Simulation summary

## ordered PbHf0.2Ti0.8O3 (Cm)
r2SCAN+U results
mass that the first step gives off as O2: 1.2 %

## Pb5Zr2Ti3O15 (Pmm2)
r2SCAN+U results
mass that the first step gives off as O2: 2.0 %